Formula & Space group & System & Functional & Remark & Result \\
\hline
trigonal Rh1 Ti1 Zn1 & P-3m1 & - & DFT (PBEsol) & without LO-TO splitting & highest Γ-point phonon frequency 278 cm^-1 \\
tetragonal In1 V2 & I4/mmm & (100) surface plane, 6.3 Å film & r2SCAN meta-GGA & - & nearest-neighbor distance averaged over all atoms 2.502 angstrom; separation of the film's two opposite outermost atomic planes 4.874 angstrom; minimum nearest-neighbour distance 2.354 angstrom \\